Computed values

compound & system & functional & smallest eigenvalue of the on-site force-constant matrix of C [eV/Å²] & middle eigenvalue of the on-site force-constant matrix of C [eV/Å²] & on-site IFC of C (stiffest axis) [eV/Å²] \\
\hline
2H-AlN & carbon on the aluminum site, defect charge of +1 & HSE06 & 24.6 & 24.6 & 26.4 \\